First-principles data

1. (100) Ga$_{2}$In$_{2}$S$_{5}$Se surface [No. 5], d$_{slab}$ = 18.6 Å: PET-OMat-S (machine-learned potential) (remark: doubtful: the cells may differ in a second way, such as a distortion that only some of them made, so their differences needn't come from the stated change) surface energy -0.2 J m⁻²
2. (11$\bar{2}$0) C$_{3}$NTi$_{2}$V$_{2}$ surface [No. 166], d$_{slab}$ = 4.4 Å: r2SCAN meta-GGA surface energy 3.5 J m⁻²
3. (001) Al$_{12}$Cr surface [No. 204], d$_{slab}$ = 3.7 Å: MACE-MPA-0 (machine-learned potential) surface energy 1.1 J m⁻²
4. (10$\bar{1}$0) LaSr$_{2}$Te$_{3}$ surface [No. 164], d$_{slab}$ = 11.9 Å: PET-MAD-S 1.6 (machine-learned potential) surface energy 0.7 J m⁻²
5. Co2Sn3 [P63/mmc], (0001) surface, 12.6 Å film: optB88-vdW (remark: doubtful: it includes the strain energy of another functional's geometry) surface energy 0.8 J m⁻²
6. (110) AlFe$_{2}$W surface [No. 123], d$_{slab}$ = 8.1 Å: r2SCAN meta-GGA surface energy 2.6 J m⁻²
7. (100) AlMgPt$_{2}$ surface [No. 139], d$_{slab}$ = 10.2 Å: DFT-LDA (remark: doubtful: it includes the strain energy of another functional's geometry) surface energy 1.7 J m⁻²
8. (110) CuIr$_{8}$ surface [No. 139], d$_{slab}$ = 11.4 Å: PET-OMat-S (machine-learned potential) surface energy 2.8 J m⁻²
9. Pt2NiIn4 [R-3m], (10-11) surface, 7.2 Å film: DFT (PBEsol) surface energy 0.9 J m⁻²
10. (110) FeNi$_{5}$ surface [No. 123], d$_{slab}$ = 5.2 Å: MACE-MPA-0 (machine-learned potential) surface energy 2.5 J m⁻²
11. (010) CdO$_{2}$Zn surface [No. 36], d$_{slab}$ = 6.3 Å: DFT (PBEsol) surface energy 1.1 J m⁻²
12. (001) AsF$_{6}$K surface [No. 12], d$_{slab}$ = 8.4 Å: r2SCAN meta-GGA surface energy 0.1 J m⁻²
13. (100) Br$_{4}$CsGa surface [No. 62], d$_{slab}$ = 12.2 Å: HSE06 hybrid DFT surface energy 0.0 J m⁻²
14. (10$\bar{1}$1) omega-phase Ti surface, d$_{slab}$ = 11.4 Å: HSE06 hybrid DFT (remark: doubtful: it includes the strain energy of another functional's geometry) surface energy 2.3 J m⁻² [experiment: Ti (P63/mmc): mean surface energy 1.7 J/m²]
15. (10$\bar{1}$1) C$_{3}$Nb$_{2}$Ta$_{2}$ surface [No. 166], d$_{slab}$ = 10.7 Å: r2SCAN+SOC (remark: doubtful: it includes the strain energy of another functional's geometry) surface energy 3.0 J m⁻²
16. (100) Cu$_{2}$O$_{2}$Se$_{2}$Sr$_{2}$Zn surface [No. 139], d$_{slab}$ = 8.1 Å: DFT-LDA (remark: doubtful: it includes the strain energy of another functional's geometry) surface energy 1.1 J m⁻²
17. (110) Al$_{4}$Ir$_{3}$Pt surface [No. 123], d$_{slab}$ = 4.1 Å: r2SCAN+SOC (remark: doubtful: it includes the strain energy of another functional's geometry) surface energy 2.3 J m⁻²
18. (010) Ag$_{2}$SiTe$_{3}$ surface [No. 9], d$_{slab}$ = 13.3 Å: r2SCAN meta-GGA surface energy 0.3 J m⁻²
19. BaAgI3 [C2/m], (001) surface, 5.1 Å film: DFT (PBEsol) surface energy 0.1 J m⁻²
20. (010) Cd$_{2}$CuGaS$_{4}$ surface [No. 8], d$_{slab}$ = 9.7 Å: r2SCAN meta-GGA surface energy 0.4 J m⁻²
21. (110) AlCa$_{5}$Mg$_{4}$ surface [No. 123], d$_{slab}$ = 8.2 Å: HSE06 hybrid DFT (remark: doubtful: it includes the strain energy of another functional's geometry) surface energy 0.6 J m⁻²
22. (100) Mo$_{2}$NbW surface [No. 71], d$_{slab}$ = 9.5 Å: HISS (remark: doubtful: it includes the strain energy of another functional's geometry) surface energy 4.0 J m⁻²
23. (010) Al$_{2}$InSb$_{3}$ surface [No. 44], d$_{slab}$ = 13.3 Å: DFT-LDA (remark: doubtful: it includes the strain energy of another functional's geometry) surface energy 0.7 J m⁻²
24. (010) C$_{5}$Mo$_{2}$Si$_{3}$ surface [No. 44], d$_{slab}$ = 22.9 Å: r2SCAN+SOC (remark: doubtful: it includes the strain energy of another functional's geometry) surface energy 1.6 J m⁻²